{"compound": "Ca2Ni4IrSb3", "space_group": "P-4m2", "method": "r2SCAN meta-GGA", "per-atom electron population of the occupied Sb(5p) states": 4.0, "occupied Sb 5p band center relative to the Fermi level [eV]": -3.87}
{"compound": "InPd6Sr12", "space_group": "Im-3, #204", "method": "r2SCAN meta-GGA", "principal component of the electric field gradient at the indium site [×10²¹ V/m²]": 0.00}
{"compound": "PdHf", "space_group": "Cmcm, #63", "method": "r2SCAN meta-GGA", "Im ε_inter at ħω = 3 eV": 9.6, "Im ε_inter at ħω = 5 eV": 11}
{"compound": "GaZn6CuBa2", "space_group": "R-3m, #166", "method": "r2SCAN meta-GGA", "cell volume per atom [Å3/atom]": 21.5}
{"compound": "ZnRb2GeS4", "space_group": "Fddd, #70", "method": "r2SCAN+rVV10 shifted to the HSE06 gap", "absorption threshold for vertical transitions at α = 1 μm⁻¹ [eV]": 4.16, "calculated E_onset − E_g [eV]": 0.12, "absorption threshold for vertical transitions at α = 10 μm⁻¹ [eV]": 4.42, "direct contribution to the absorption coefficient at 589 nm [per μm]": 0.00, "maximum theoretical PV efficiency for a 0.5-micrometer-thick absorber (direct absorption only) [%]": 0.0}
{"compound": "IrSiS", "space_group": "P21, #4", "method": "r2SCAN meta-GGA", "valence-band separation E_v1 − E_v2 [eV]": 0.00}
{"compound": "PdAc3O6", "space_group": "P-1, #2", "method": "r2SCAN meta-GGA", "ΔH_f [eV per atom]": -2.86}
{"compound": "Pa(SO4)2F", "space_group": "P-3m1", "method": "r2SCAN meta-GGA", "principal component of the electric field gradient at the protactinium site [×10²¹ V/m²]": 17.7, "η_Q(Pa)": 0.00, "principal component of the electric field gradient at the sulfur site [×10²¹ V/m²]": -4.87, "η_Q(S)": 0.00, "magnitude of the S quadrupole coupling constant [MHz]": 8.17, "highest-frequency S NQR line [MHz]": 4.09}